According to r2SCAN meta-GGA, Ag2CuSn [I-4m2] has a resistivity times mean free path, ρλ (in the basal plane) of 12.56 10⁻¹⁶ Ω m², a resistivity times mean free path, ρλ (along c) of 15.20 10⁻¹⁶ Ω m², a Poisson's ratio (Hill average) of 0.405, a longitudinal speed of sound in a polycrystal of 3.581 km/s, a transverse speed of sound in a polycrystal of 1.433 km/s and an elastic Debye temperature of 186.8 K.
According to r2SCAN meta-GGA, diniobium carbide (Nb2C) [P-3m1] (at p = 6 GPa) has a resistivity times mean free path, ρλ (in the basal plane) of 25.86 10⁻¹⁶ Ω m² and a resistivity times mean free path, ρλ (along c) of 22.03 10⁻¹⁶ Ω m².
According to DFT (PBE), AuAg2In [P-3m1] has a resistivity times mean free path, ρλ (in the basal plane) of 8.824 10⁻¹⁶ Ω m² and a resistivity times mean free path, ρλ (along c) of 12.26 10⁻¹⁶ Ω m².
At the PW91 level, α-titanium shows a resistivity times mean free path, ρλ (in the basal plane) of 12.72 10⁻¹⁶ Ω m² and a resistivity times mean free path, ρλ (along c) of 9.995 10⁻¹⁶ Ω m².
At the DFT (PBEsol) level, LiPt5 [P6/mmm] shows a resistivity times mean free path, ρλ (in the basal plane) of 11.18 10⁻¹⁶ Ω m², a resistivity times mean free path, ρλ (along c) of 8.971 10⁻¹⁶ Ω m², a Poisson's ratio (Hill average) of 0.317, a longitudinal speed of sound in a polycrystal of 4.292 km/s, a transverse speed of sound in a polycrystal of 2.222 km/s and an elastic Debye temperature of 286.6 K.
At the r2SCAN meta-GGA level, In2NAs [R3m] shows a resistivity times mean free path, ρλ (in the basal plane) of 49.84 10⁻¹⁶ Ω m² and a resistivity times mean free path, ρλ (along c) of 112.4 10⁻¹⁶ Ω m².
According to DFT (PBE), tetragonal zirconium dihydride (at p = 4 GPa) has a resistivity times mean free path, ρλ (in the basal plane) of 19.86 10⁻¹⁶ Ω m² and a resistivity times mean free path, ρλ (along c) of 17.99 10⁻¹⁶ Ω m².
According to vdW-DF, aluminum (Al) (ε_[001] = -1%, uniaxial) has a resistivity times mean free path, ρλ (in the basal plane) of 5.055 10⁻¹⁶ Ω m², a resistivity times mean free path, ρλ (along c) of 5.163 10⁻¹⁶ Ω m², an energy relative to the unstrained cell of 0.745 meV/atom and a uniaxial stress, positive in tension of -1.118 GPa.
According to r2SCAN meta-GGA, HfF2 [I4/mmm] has a resistivity times mean free path, ρλ (in the basal plane) of 25.14 10⁻¹⁶ Ω m² and a resistivity times mean free path, ρλ (along c) of 5.243 10⁻¹⁶ Ω m².
According to DFT (PBEsol), TaNbB2 [P-6m2] (on the lattice of TaNbC2) has a resistivity times mean free path, ρλ (in the basal plane) of 51.68 10⁻¹⁶ Ω m² and a resistivity times mean free path, ρλ (along c) of 23.96 10⁻¹⁶ Ω m².
At the DFT (PBEsol) level, AlB2-type magnesium diboride shows a resistivity times mean free path, ρλ (in the basal plane) of 8.381 10⁻¹⁶ Ω m² and a resistivity times mean free path, ρλ (along c) of 10.40 10⁻¹⁶ Ω m².
According to r2SCAN meta-GGA, palladium (Pd) (under biaxial strain of -3% in the (001) plane, other dimensions fixed) has a resistivity times mean free path, ρλ (in the basal plane) of 4.064 10⁻¹⁶ Ω m², a resistivity times mean free path, ρλ (along c) of 4.051 10⁻¹⁶ Ω m², an energy relative to the unstrained cell of 35.95 meV/atom and a mean in-plane stress, positive in tension of -14.07 GPa.
At the r2SCAN meta-GGA level, 1T-palladium ditelluride (at p = 2 GPa) shows a resistivity times mean free path, ρλ (in the basal plane) of 12.87 10⁻¹⁶ Ω m² and a resistivity times mean free path, ρλ (along c) of 14.22 10⁻¹⁶ Ω m².
According to r2SCAN meta-GGA, TaNbC2 [P4/mmm] has a resistivity times mean free path, ρλ (in the basal plane) of 7.290 10⁻¹⁶ Ω m² and a resistivity times mean free path, ρλ (along c) of 7.152 10⁻¹⁶ Ω m².
According to DFT (PBEsol), tetragonal YC2 [I4/mmm] (-3% uniaxial strain along [001]) has a resistivity times mean free path, ρλ (in the basal plane) of 11.94 10⁻¹⁶ Ω m², a resistivity times mean free path, ρλ (along c) of 7.682 10⁻¹⁶ Ω m², an energy relative to the unstrained cell of 21.16 meV/atom and a uniaxial stress, positive in tension of -17.96 GPa.
According to r2SCAN meta-GGA, ZrTiN2 [P-6m2] has a resistivity times mean free path, ρλ (in the basal plane) of 24.40 10⁻¹⁶ Ω m² and a resistivity times mean free path, ρλ (along c) of 8.148 10⁻¹⁶ Ω m².